Simulation summary

* wurtzite zinc oxide, substitutional Cu impurity at the Zn site, charge state +1, 2 unpaired electrons, free-carrier scattering neglected, defect concentration 1 × 10²⁰ cm⁻³: r2SCAN + T-matrix and Boltzmann transport (remark: this method missed its lab check on dopants that give free carriers; leaves out scattering by the defect's spin or reorientation; the change in the bonds probably reaches beyond the atoms calculated; sensitive to a small gap between the defect's levels) average phonon-defect relaxation rate 1/τ at 1.5 THz, mass mismatch only 0.00079 ns⁻¹, average phonon-defect relaxation rate 1/τ at 2 THz, mass mismatch only 0.0029 ns⁻¹, average phonon-defect relaxation rate 1/τ at 3 THz, mass mismatch only 0.042 ns⁻¹, average phonon-defect relaxation rate 1/τ at 4 THz, mass mismatch only 0.064 ns⁻¹
* 3C-silicon carbide, substitutional F impurity at the C site, charge state +2, 1 unpaired electron, free-carrier scattering neglected, defect concentration 1 × 10²⁰ cm⁻³: r2SCAN + T-matrix and Boltzmann transport (remark: this method missed its lab check on dopants that give free carriers; leaves out scattering by the defect's spin or reorientation; rough, as an atom is too loosely held to be harmonic) average phonon-defect relaxation rate 1/τ at 2 THz, mass mismatch only 0.0041 ns⁻¹, average phonon-defect relaxation rate 1/τ at 3 THz, mass mismatch only 0.022 ns⁻¹, average phonon-defect relaxation rate 1/τ at 4 THz, mass mismatch only 0.075 ns⁻¹, average phonon-defect relaxation rate 1/τ at 6 THz, mass mismatch only 0.48 ns⁻¹, average phonon-defect relaxation rate 1/τ at 8 THz, mass mismatch only 2.3 ns⁻¹, average phonon-defect relaxation rate 1/τ at 12 THz, mass mismatch only 2.6 ns⁻¹
* w-indium nitride, substitutional La impurity at the In site, neutral defects at 1e20 cm⁻³: PBEsol (partly with r2SCAN force constants) + T-matrix and Boltzmann transport (remark: the same calculation in r2SCAN missed its lab check; the host's gap nearly or wholly closes in this functional) average phonon-defect relaxation rate 1/τ at 0.5 THz, mass mismatch only 0.00097 ns⁻¹, average phonon-defect relaxation rate 1/τ at 1 THz, mass mismatch only 0.017 ns⁻¹, average phonon-defect relaxation rate 1/τ at 1.5 THz, mass mismatch only 0.10 ns⁻¹, average phonon-defect relaxation rate 1/τ at 2 THz, mass mismatch only 0.48 ns⁻¹, average phonon-defect relaxation rate 1/τ at 3 THz, mass mismatch only 3.4 ns⁻¹, average phonon-defect relaxation rate 1/τ at 4 THz, mass mismatch only 3.1 ns⁻¹